First-principles data

formula; symmetry; case; theory; hole effective mass (harmonic mean over directions) [m_e]
orthorhombic ordered Hg0.5Mg0.5Se0.5Te0.5; Pmm2, orthorhombic; -; DFT-PBE; 0.134
rhombohedral ordered AgTa0.5Nb0.5O3; R32, rhombohedral; 2 + 2 superlattice; DFT-r2SCAN; 1.775